Task: estimate the r²SCAN+U result for NaCa3MnO5 (C2/m).
Answer: V/N 13 Å³ per atom